Computed values

* gaseous [(AlH3)2]⁻, doublet, rearranged, anion of: aluminium trihydride dimer: ωB97X-D3(BJ) r(Al-Al) 3.085 Å, minimum internuclear distance r_min(Al–H) 1.608 Å
* hydroxylated monoclinic HfO2 (-111) facet with 2.3 terminal OH and 2.3 μ-OH groups per nm², surface Hf atom (bonded to 6 O, and to N of the adsorbate; 1.8 Å below the adsorbate-free surface's top heavy atom) beside the adsorbed product of the step O-Hf(NMe2)3* → O-HfH(NMe2)2* + MeN=CH2 (earlier: Hf(NMe2)4 binds at O-H and loses NMe2 as HNMe2), adsorption density 0.76 nm⁻²: r2SCAN ΔSCF on r2SCAN+rVV10 geometries (remark: its lab check passed, but had no case like this; the product may have lower forms; less sure for a transition metal in a compound) XPS chemical shift of Hf 4f7/2 from the substrate component -0.01 eV, initial-state contribution to the Hf 4f7/2 core-level shift relative to the substrate peak 0.01 eV, final-state contribution to the Hf 4f7/2 core-level shift relative to the substrate peak -0.02 eV
* YCoC2 (space group Amm2, #38), r²SCAN geometry, a < b < c setting: r2SCAN + Boltzmann transport with a constant mean free path (remark: this method missed its lab check; the mean Hall coefficient's sign depends on the scattering that is assumed; the bands' parts of the mean Hall coefficient nearly cancel, so unequal scattering could change even its sign) ordinary low-field Hall coefficient RH for B ∥ a at 295 K (negative for electrons) 7.12 ×10⁻¹⁰ m³/C, ordinary low-field Hall coefficient RH for B ∥ b at 295 K (negative for electrons) 0.882 ×10⁻¹⁰ m³/C, ordinary Hall coefficient R0 in the low-field limit (T = 295 K, H ∥ c, negative for electrons) -10.6 ×10⁻¹⁰ m³/C, orientationally averaged weak-field ordinary Hall coefficient at 295 K -0.854 ×10⁻¹⁰ m³/C
* hydroxylated (0001) slab of wurtzite ZnO (bridging OH: 5.6 nm⁻²), C atom (in C2F3O2; bonded to 2 O and C) of the adsorbed product of the step OH* + CF3COOH → O2CCF3* + H2O, adsorption density 0.92 nm⁻²: r2SCAN+rVV10 (remark: the slab has an unscreened polarization field; the product may have lower forms) smallest bonded C–O distance 1.24 Å, longest C–O bond length 1.25 Å, C–C bond length 1.55 Å, z coordinate relative to the highest non-hydrogen atom of the slab without adsorbate 1.1 Å